compound	system	method	remark	(+1/-1) charge transition level above the VBM of 4H-SiC [eV]
O_C–H complex near the SiO2/4H-SiC(11-20) interface	depth 2.5 Å in 4H-SiC, interface 1	HISS	one site in one model; the same calculation in HSE06 missed its lab check	3.05